Simulation summary

Task: estimate the DFT (r2SCAN) result for the H-Sc pair (H_i–Sc_Si) in 4H-SiC (charge-state-specific ground-state geometry) (remark: not checked against measurements).
Answer: defect relaxation volume for q = 0 11.0 Å^3, strain derivative of the formation energy in charge state 0 under tensile biaxial strain in the (001) plane -328 meV/%, strain derivative of the defect formation energy for uniaxial stress along [100] (tensile strain positive), charge state 0, minimum over defect orientations -140 meV/% and strain sensitivity of the defect formation energy under [100] uniaxial tensile stress, signed maximum over orientations (q = 0) -127 meV/%

Q: What does DFT (r2SCAN) give for the vacancy-Si pair (V_Ga–Si_Ga) in GaP (charge-state-specific ground-state geometry) (remark: not checked against measurements)?
A: The defect relaxation volume in charge state -2 at E_F = E_VBM is -16.4 Å^3, the relaxation volume ΔV_rel of the -2 charge state, Fermi energy at the conduction band edge is -10.3 Å^3, the min. slope of formation energy vs. (001) biaxial tensile strain across orientational variants of the defect, q = -2, E_F = VBM is 88 meV/%, the (dE_f/dε_∥)_max over orientations, (001) biaxial strain, tension positive, q = -2, E_F = E_VBM is 111 meV/%, the minimum ∂E_form/∂ε over orientations, uniaxial tension along [110] with lateral relaxation, charge state -2, Fermi level at E_v is 38 meV/% and the max ∂E_form/∂ε for [110] uniaxial stress, tension positive, maximum taken over orientations, charge state q = -2, ε_F = VBM is 55 meV/%.

Task: estimate the DD-r2SCAN result for the vacancy-Be pair (V_Al–Be_Al) in AlN (charge-state-specific ground-state geometry) (remark: the spin is unsure; not checked against measurements).
Answer: defect relaxation volume in charge state -1 at E_F = E_VBM 0.2 Å^3, relaxation volume ΔV_rel of the -1 charge state, Fermi energy at the conduction band edge -6.8 Å^3, ∂E^f/∂ε_biax, (001) plane, tensile ε > 0, q = -1, E_F = VBM -119 meV/%, minimum ∂E_form/∂ε over orientations, uniaxial tension along [100] with lateral relaxation, charge state -1, Fermi level at E_v -60 meV/% and max ∂E_form/∂ε for [100] uniaxial stress, tension positive, maximum taken over orientations, charge state q = -1, ε_F = VBM -32 meV/%

Q: What does DFT (r2SCAN) give for Nb on Ge's site in diamond-cubic Ge (Fd-3m) (in its lowest form at each charge)?
A: The defect relaxation volume for q = 0 is 9.9 Å^3, the lower bound over defect orientations of the formation energy change per unit tensile biaxial strain in the (001) plane, defect charge 0 is -70 meV/%, the maximum dE_f/dε over defect orientations for biaxial tensile strain in the (001) plane, charge state 0 is -33 meV/%, the strain derivative of the defect formation energy for uniaxial stress along [110] (tensile strain positive), charge state 0, minimum over defect orientations is -34 meV/% and the strain sensitivity of the defect formation energy under [110] uniaxial tensile stress, signed maximum over orientations (q = 0) is -16 meV/%.

Q: What does DD-r2SCAN give for the Hf-Al pair (Hf_Y–Al_Y) in bixbyite Y2O3 (charge-state-specific ground-state geometry) (remark: not checked against measurements)?
A: The defect relaxation volume in charge state -1 at E_F = E_VBM is -1.2 Å^3, the relaxation volume ΔV_rel of the -1 charge state, Fermi energy at the conduction band edge is -5.8 Å^3, the min. slope of formation energy vs. (001) biaxial tensile strain across orientational variants of the defect, q = -1, E_F = VBM is -38 meV/%, the (dE_f/dε_∥)_max over orientations, (001) biaxial strain, tension positive, q = -1, E_F = E_VBM is 63 meV/%, the minimum ∂E_form/∂ε over orientations, uniaxial tension along [110] with lateral relaxation, charge state -1, Fermi level at E_v is -43 meV/% and the max ∂E_form/∂ε for [110] uniaxial stress, tension positive, maximum taken over orientations, charge state q = -1, ε_F = VBM is 80 meV/%.

Task: estimate the hybrid DFT (HSE06) result for the H-Sc pair (H_i–Sc_Hf) in HfZrO4 (No. 7) (alloy with ordered site occupancies, energetically preferred defect structure taken separately for each charge) (remark: not checked against measurements).
Answer: defect relaxation volume for q = 0 1.6 Å^3, strain derivative of the formation energy in charge state 0 under tensile biaxial strain in the (001) plane -14 meV/% and dE_f/dε (uniaxial stress ∥ [100], tensile ε > 0, q = 0) -5 meV/%

Q: What does hybrid DFT (HSE06) give for a Mo dopant on a Zr site in baddeleyite (ZrO2) (charge-state-specific ground-state geometry) (remark: not checked against measurements)?
A: The defect relaxation volume for q = 0 is -3.7 Å^3.

Task: estimate the hybrid DFT (HSE06) result for Ni on B's site in cubic BAs (F-43m) (in its lowest form at each charge) (remark: not checked against measurements).
Answer: defect relaxation volume in charge state -1 at E_F = E_VBM 11.2 Å^3, relaxation volume ΔV_rel of the -1 charge state, Fermi energy at the conduction band edge 12.2 Å^3, min. slope of formation energy vs. (001) biaxial tensile strain across orientational variants of the defect, q = -1, E_F = VBM -194 meV/%, (dE_f/dε_∥)_max over orientations, (001) biaxial strain, tension positive, q = -1, E_F = E_VBM -135 meV/%, minimum ∂E_form/∂ε over orientations, uniaxial tension along [110] with lateral relaxation, charge state -1, Fermi level at E_v -142 meV/% and max ∂E_form/∂ε for [110] uniaxial stress, tension positive, maximum taken over orientations, charge state q = -1, ε_F = VBM -48 meV/%

Task: estimate the DD-r2SCAN result for the H-Ta pair (H_i–Ta_Hf) in m-HfO2 (charge-state-specific ground-state geometry) (remark: not checked against measurements).
Answer: defect relaxation volume in charge state -1 at E_F = E_VBM 2.1 Å^3 and relaxation volume ΔV_rel of the -1 charge state, Fermi energy at the conduction band edge 0.8 Å^3

Task: estimate the DFT (r2SCAN) result for interstitial Ge in ZrSiO4 (I41/amd) (in the lowest form on its migration path) (remark: depends on the cell's size; a rival form or path lies close; an unsure charge correction; not checked against measurements).
Answer: defect relaxation volume in charge state +4 at E_F = E_VBM 16.4 Å^3 and relaxation volume ΔV_rel of the +4 charge state, Fermi energy at the conduction band edge 34.1 Å^3

Q: What does DFT (r2SCAN) give for the C-B pair (C_N–B_Si) in Si2N2O (No. 36) (charge-state-specific ground-state geometry) (remark: the pair may not be bound; not checked against measurements)?
A: The defect relaxation volume in charge state -2 at E_F = E_VBM is 3.2 Å^3, the relaxation volume ΔV_rel of the -2 charge state, Fermi energy at the conduction band edge is -18.1 Å^3, the ∂E^f/∂ε_biax, (001) plane, tensile ε > 0, q = -2, E_F = VBM is -41 meV/% and the strain sensitivity of the charged-state formation energy at the VBM, q = -2, uniaxial tensile stress along [100], signed per unit tensile strain is -24 meV/%.

Q: What does DFT (r2SCAN) give for a Cl interstitial defect in MoSi2 (No. 139) (lowest-energy site, Cl coordinated by 2 Mo and 6 Si) (remark: rough, from a coarse k-mesh)?
A: The relaxation volume is 25.1 Å^3.